First-principles data

Compound; System; Method; Remark; Ea of the reverse step, with the products adsorbed apart as the reference [eV]
surface step N₂H₄* + F* → NH₂NH* + HF* on an Mo(110) slab carrying 10.7 preadsorbed F atoms per nm²; supercell area of 1.12 nm²; optB88-vdW//rev-vdW-DF2; "the same calculation in rev-vdW-DF2 missed its lab check on clean surfaces' barriers; an adsorbed state may be short-lived; the layer has a lower arrangement that the search missed; the layer rearranges into a higher form than its reference, and a lower one may exist"; 0.78
Ru(PF₃)* → Ru* + PF₃* on Ru(0001) with 9.8 preadsorbed O atoms per nm²; supercell area of 1.02 nm²; r2SCAN+rVV10//rev-vdW-DF2; "the same calculation in rev-vdW-DF2 missed its lab check on clean surfaces' barriers; the layer rearranges into a higher form than its reference, and a lower one may exist; the barrier may be too high, as the path starts above the reactants' lowest state; the saddle has no imaginary mode on a rigid slab"; 0.93
HCl decomposition (HCl* → Cl* + H*) over N-modified Rh(111) with 6.0 N adatoms per nm²; supercell area of 1.01 nm²; optB88-vdW//rev-vdW-DF2; "the same calculation in rev-vdW-DF2 missed its lab check on clean surfaces' barriers; the layer rearranges into a lower form than its reference; the layer has a lower arrangement that the search missed"; 0.64
reaction CN* → C* + N* on Si-terminated CoSi2(111) precovered with 16.1 Si per nm²; supercell area of 1.12 nm²; rev-vdW-DF2; "this method missed its lab check on clean surfaces' barriers; the surface itself rearranges; the saddle has no imaginary mode on a rigid slab; the products may have a lower form, or attract"; 0.60